[r2SCAN+rVV10] palladium(III) chloride (C2/m): atomic volume = 22 Å³ per atom
[DFT-HSE06] Na2HgO2 (I4/mmm): calculated E_gap = 2.9 eV